With r2SCAN + spin-orbit coupling, we obtain for hole carriers in SrAg<sub>2</sub>Se<sub>2</sub> (P-3m1, trigonal) (remark: The undoped crystal's own electrons and holes change the coefficient by 10 μV/K or more up to 10¹⁸ per cm³ at 900 K, and the second set's often at heavier doping and lower temperature too. Those values hang on the gap, and on giving electrons and holes the same relaxation time. r2SCAN usually makes a gap too narrow. HSE06 gives these bands a gap of 1.39 eV) a maximum PF/τ at 300 K of 9.6 ×10¹⁰ W/(m K² s), a maximum PF/τ at 600 K of 33 ×10¹⁰ W/(m K² s) and a maximum PF/τ at 900 K of 60 ×10¹⁰ W/(m K² s).

With HSE06 + spin-orbit coupling, we obtain for hole carriers in YHfF<sub>7</sub> (P2<sub>1</sub>, monoclinic) (remark: The holes are so heavy that they may hop rather than move in bands, which the calculation assumes) a maximum PF/τ at 300 K of 3.5 ×10¹⁰ W/(m K² s), a maximum PF/τ at 600 K of 3.3 ×10¹⁰ W/(m K² s) and a maximum PF/τ at 900 K of 3.9 ×10¹⁰ W/(m K² s).

Calculations on conduction electrons in kesterite silver zinc tin sulfide with r2SCAN + spin-orbit coupling yield a maximum PF/τ at 300 K of 1.5 ×10¹⁰ W/(m K² s), a maximum PF/τ at 600 K of 4.2 ×10¹⁰ W/(m K² s) and a maximum PF/τ at 900 K of 7.5 ×10¹⁰ W/(m K² s).

With HSE06 + spin-orbit coupling, we obtain for electrons in TlAlF4 (C2/c) a maximum PF/τ at 300 K of 15 ×10¹⁰ W/(m K² s), a maximum PF/τ at 600 K of 35 ×10¹⁰ W/(m K² s) and a maximum PF/τ at 900 K of 59 ×10¹⁰ W/(m K² s).